Simulation summary

* SiO₂(101) (α-cristobalite, 4.9 single silanols/nm²), band of the rock of CH3 bonded to N (mixed with the antisymmetric deformation of CH3 bonded to N; Si-N stretch of N bonded to two C and Si; the highest in wavenumber of 4 such; one mode per cell) at the reacting site after the step O-H* + SiMe2(NMe2)2 → O-SiMe(NMe2)2* + CH4, simulation cell of 1.6 nm²: r2SCAN+rVV10 (remark: such values missed their lab check in r2SCAN+rVV10; the product may have lower forms) harmonic frequency 1326 1/cm, harmonic wavenumber after deuteration (H → D) 1256 1/cm
* β-Si₃N₄(0001) covered with NH₂ (6.0 nm⁻²) and NH (6.0 nm⁻²), band of the antisymmetric N-H stretch of weakly hydrogen-bonded NH2 bonded to Si (one mode per cell) at the reacting site before the step N-H* + SiCl4 → N-SiCl3* + HCl, simulation cell of 1.5 nm²: rev-vdW-DF2 (remark: such values missed their lab check in r2SCAN+rVV10) harmonic frequency 3492 1/cm
* monoclinic HfO2 (P21/c), Si on Hf's site next to Zr on Hf's site, charge -1, C1 symmetry, local vibrational mode: the highest of 2, mainly a stretch of O-Si: PBEsol at r2SCAN's lattice (remark: its lab check passed, but had no case like this) harmonic vibrational frequency 826 1/cm